r2SCAN+rVV10 with HSE06 band edges run on Ba2OSe (Pmn2_1, orthorhombic), Co-on-Ba substitution (CoBa), 2a site, fractional coordinates 0, 0.07, 0, growth limit where the defect forms most readily (remark: further charges may be stable) finished: midgap formation energy = 1.36 eV
r2SCAN+U run on AgHgNiF6 (C2/c) finished: EFG asymmetry parameter η at the Ag site = 0.26, principal EFG component Vzz at the Hg site = -27.9 ×10²¹ V/m², EFG asymmetry parameter η at the Hg site = 0.63, magnitude of the Hg quadrupole coupling constant = 261 MHz, highest nuclear quadrupole resonance frequency of mercury = 139 MHz
r2SCAN+U run on CsMnGa2(PO4)3·2H2O (C2/c, monoclinic), temperature: 300 K finished: median free path ℓ of the phonons that carry heat = 19 nm, median τph (heat carriers) = 6.4 ps
r2SCAN shifted to the HSE06 gap run on Na3Np2VN6 (C2/m, monoclinic) finished: n at 589 nm = 1.70
DFT-r2SCAN run on Eu5Zr3S12 (P-62m, hexagonal) finished: average Bader volume of Eu = 18.6 Å3, average Bader volume of Zr = 12.5 Å3, average Bader volume of S = 27.8 Å3
DFT-r2SCAN run on rhombohedral LaAlO3 (R-3c, rhombohedral), vacancy-N pair (VO–NO) (remark: N_O–v_O(+6) may not be converged; N_O–v_O(+5) may not be converged) finished: ε(6+/5+) − Ev = -0.34 eV
r2SCAN+rVV10 run on ThBi2 (P4/nmm) finished: lowest volume plasmon energy Ep = 13.10 eV, spectral width of the indefinite-permittivity range = 0.00 eV
r2SCAN+rVV10 run on La6PtCl11 (C2/m) finished: E_coh (SOC) = 4.99 eV/atom
DFT-r2SCAN run on Sc4Mg3Pt (P4/mmm, tetragonal) finished: TN = 63 K, maximum magnon propagation speed = 18 km s⁻¹, slowest magnon speed = 9.2 km s⁻¹
DFT-r2SCAN run on a-Se0.57Sb0.38S0.05 finished: zero-frequency dielectric constant = 22.435
r2SCAN + SOC run on KSr2Cr2F11 (I4/mmm) finished: magneto-crystalline anisotropy energy density K_MCA = -0.031 MJ/m³, magneto-crystalline anisotropy energy E_MCA = -0.023 meV per magnetic atom
r2SCAN + SOC run on CuMg14AlO16 (Pmmm, orthorhombic) (remark: The undoped crystal's own electrons and holes change the coefficient by 10 μV/K or more up to 10¹⁸ per cm³ at 900 K, and the second set's often at heavier doping and lower temperature too. Those values hang on the gap, and on giving electrons and holes the same relaxation time. r2SCAN usually makes a gap too narrow. HSE06 gives these bands a gap of 2.64 eV) finished: thermopower of the undoped material at 600 K assuming DOS-proportional scattering = -1009 μV K⁻¹
r2SCAN0 run on rock-salt TiN (Fm-3m, cubic) finished: E_f = -1.9 eV/atom; vs lab value: formation enthalpy -337.86 kJ/mol (298 K)
r2SCAN+rVV10 run on Cs2Au2UTe4 (C2/m, monoclinic), gold-197 Mössbauer spectra finished: Mössbauer quadrupole splitting of gold = 4.17 mm/s, principal EFG component Vzz at the Au site = 38.8 ×10²¹ V/m², EFG asymmetry parameter η at the Au site = 0.28
DFT-r2SCAN run on Pd4Pt (I4/m) finished: principal EFG component Vzz at the Pt site = 0.06 ×10²¹ V/m², EFG asymmetry parameter η at the Pt site = 0.00
DFT-r2SCAN run on MgFeRuP2 (I-4m2) (remark: The state that began with all its spins parallel has lost its moments, and lies 21 meV per spin above this order in r2SCAN, which is far less than parallel spins do in the model. So its spins don't follow the model, and none of these values can be relied on) finished: TN = 152 K, mean-field ordering temperature = 255 K, magnon energy bandwidth = 185 meV, maximum magnon propagation speed = 110 km s⁻¹
DFT-r2SCAN run on ScNbFe2 (Fm-3m, cubic) finished: mean spins by Hirshfeld partitioning (Fe) = 1.65 μB
DFT-r2SCAN run on Al2CO (I-42d, tetragonal) (remark: signs depend on the cell's orientation) finished: electro-optical coefficient r41 = -0.60 pm/V, electro-optical coefficient r63 = -0.43 pm/V
DFT-HSE06 run on SrRu1.5As0.5O6 (P-31m), random alloy finished: calculated Eg = 2.1 eV
r2SCAN + SOC run on Ba2LaFe3O8 (P4/mmm, tetragonal) finished: magneto-crystalline anisotropy energy density K_MCA = -0.63 MJ/m³, magneto-crystalline anisotropy energy E_MCA = -0.25 meV per magnetic atom
G0W0 and the Bethe-Salpeter equation, for the lowest exciton, which may be dark or indirect run on K2CuNbS4 (Fddd, orthorhombic), geometry: r2SCAN-rVV10 (remark: estimated for the indirect exciton, with the direct one at 2.67 eV) finished: calculated Eg^opt = 2.48 eV
DFT-r2SCAN run on LaMgPt4 (F-43m, cubic) finished: principal EFG component Vzz at the Pt site = -23.8 ×10²¹ V/m², EFG asymmetry parameter η at the Pt site = 0.00
DFT-r2SCAN run on Co3Ni2Pt2 (C2/m, monoclinic) finished: EFG asymmetry parameter η at the Ni site = 0.78, principal EFG component Vzz at the Pt site = -3.25 ×10²¹ V/m², EFG asymmetry parameter η at the Pt site = 0.80
r2SCAN + SOC run on FeIrPd (P4/nmm, tetragonal) finished: magneto-crystalline anisotropy energy density K_MCA = 0.74 MJ/m³, magneto-crystalline anisotropy energy E_MCA = 0.19 meV per magnetic atom